Computed values

Formula; Symmetry; Case; Method; Remark; Result
ScGaAlInO6; R3; +0.75% uniaxial strain parallel to [0001]; DFT-LDA; -; V/N 10.3 Å3/atom
ordered AlTe0.25Se0.5S0.25; P3m1; -; PBE+D3(BJ); without LO-TO splitting; highest phonon wavenumber at q = 0 (without LO–TO splitting) 461 cm⁻¹